DFT results

When ordered TaSb1.5As0.5 [P1, No. 1] is calculated with r²SCAN, the volume is 21.5 Å³ per atom.
When ordered Zr0.5Hf0.5V2 [F-43m, No. 216] is calculated with GGA-PBEsol, the density of states within about 0.2 eV of the Fermi level is 1.964 states/eV per atom.